crystal, symmetry, method, result
K2ZrTaO6, "Fm-3m, #225", MACE-MPA-0 (machine-learned potential), VRH shear modulus G 73.88 GPa; E_Hill 188.4 GPa; elastic constant C11 280.4 GPa; elastic constant C12 69.08 GPa; elastic constant C44 57.94 GPa; νH 0.275
Ru7IrNi2, P3m1, DFT-r2SCAN, volume 13.1 A^3/atom
Hf8Cr, "I4/mmm, #139", HSEsol, calculated bandgap 0.00 eV
In2Si5, R-3m, PET-OMat-S (machine-learned potential), elastic constant C11 49.04 GPa; elastic constant C12 45.62 GPa; elastic constant C13 30.94 GPa; elastic constant C33 44.86 GPa; elastic constant C44 6.78 GPa